Computed values

According to PBE0-D3(BJ), gaseous HfF4(NCMe) (NCMe: acetonitrile) has a Hf-F bond distance, center to ligand of 1.907 Å, a Hf-N bond distance, center to ligand of 2.408 Å, an intrinsic atomic orbital partial charge on the central hafnium of 1.90 e and a Bader partial charge on the Hf centre of 2.83 e.
According to r2SCAN+rVV10, N adsorbed on clean Mo(100), coverage 2.5 nm⁻² (0.79 nm² surface cell) (remark: r2SCAN+rVV10's magnetism here may be an artefact) has a N_broken (back bonds, per cell) of 0.0.
At the ωB97X-D3(BJ) level, gaseous CHFCl2⁺ (doublet, cation of: dichlorofluoromethane) shows a F-C-H bond angle of 115 deg.
According to HISS, a vacancy in diamond cubic silicon (net magnetization 1 μB (q = +1), 0 μB (q = 0)) (remark: the spin is unsure; may be wrong, to judge by measurements; this method missed its lab check) has a (0/+1) charge transition level above the VBM of 0.52 eV and a (0/+1) charge transition level below the CBM of 0.90 eV.
At the RPBE level, LiNbO3 (R3c) (LiNbO3-type structure, in tension along [0001], other stresses relaxed) shows a true tensile stress at 1% strain of 1.69 GPa, a true tensile stress at 2.5% strain of 4.14 GPa, a true tensile stress at 5% strain of 7.93 GPa, a true tensile stress at 7.5% strain of 11.2 GPa and a true tensile stress at 10% strain of 14.0 GPa.
At the ωB97M-V without VV10//ωB97X-D3(BJ) level, gaseous AlHEt (name: ethylhydridoaluminium) shows an electric dipole moment of 0.69 D.
According to LAK + Boltzmann transport with a constant mean free path, tetragonal SrZn₂Ge₂ (I4/mmm, No. 139) (after r2SCAN structural relaxation) (remark: the same calculation in r2SCAN missed its lab check) has an ordinary low-field Hall coefficient RH for B ∥ a at 295 K (negative for electrons) of 4.15 ×10⁻¹⁰ m³/C, a normal Hall coefficient at 295 K in a weak magnetic field parallel to c (negative for n-type conduction) of 0.448 ×10⁻¹⁰ m³/C and an orientationally averaged weak-field ordinary Hall coefficient at 295 K of 2.92 ×10⁻¹⁰ m³/C.
At the RPBE//r2SCAN+rVV10 level, the reaction Ru(EtCp)(dmpd) → Ru(dmpd)* + EtCp* (Ru(EtCp)(dmpd) = (2,4-dimethylpentadienyl)(ethylcyclopentadienyl)ruthenium) on bare TiN(100) (1.16 nm² cell) (remark: r2SCAN+rVV10 missed its lab check on barriers; a higher saddle may lie on the way; a lower path may exist; crowded by its periodic images) shows an apparent activation energy relative to the separated reactants of 2.96 eV.
At the LAK with a full core hole on r2SCAN geometries level, an O atom (neighbours Ga at 1.92 Å (which has 4 O), Ga at 1.94 Å (4 O), Zn at 2.00 Å (3 O), Zn at 2.34 Å (4 O); 2.68 Å from the defect) at an O vacancy (charge 0; the missing O was bonded to 2 In and 2 Zn; nearest metals In at 1.7 Å, Zn at 1.9 Å, In at 2.1 Å, Zn at 2.1 Å and Ga at 3.4 Å) in amorphous InGaZnO4 of low density (5.24 g/cm³) (1 eV broadening, energy scale calibrated to ZnO's measured peak) (remark: such values missed their lab check; a learned potential made the glass) shows a leading-edge position of the O K-edge XAS at σ_abs = 0.25 Mb of 532.26 eV, an O K-edge XAS intensity-weighted average energy (IWAE, 528–548 eV) of 538.76 eV, an O K-edge XAS peak position (1st of 2 peaks) of 533.9 eV and an energy of the 2nd of 2 peaks in the O K-edge XANES of 542.0 eV.
At the PBE0-D3(BJ)//ωB97X-D3(BJ) level, the reaction RuH₂(CO)₃(g) + e⁻ → RuH₂(CO)₂⁺(g, rearranged) + CO(g) + 2e⁻ (remark: not checked against measurements) shows a reaction threshold energy from thermochemistry at 0 K of 9.87 eV.
At the DFT (LDA) level, layered hexagonal (held flat) AlN with Sc on 27.1% of the cation sites (stress-free, one quasi-random Al35Sc13N48 cell) (remark: not checked against measurements) shows a ΔE vs. wurtzite (B4) of 55.1 meV per formula unit.
At the r2SCAN+rVV10 level, tetragonal ZrO₂ in P42/nmc with Gd at 12.5% and Ti at 6.25% of the cation sites and O vacancies at 3.12% of the O sites for charge neutrality (zero pressure, one Zr₂₆Gd₄Ti₂O₆₂ SQS) (remark: the tetragonal cell is distorted, and is tetragonal only on average) shows a density of 6.266 g cm⁻³.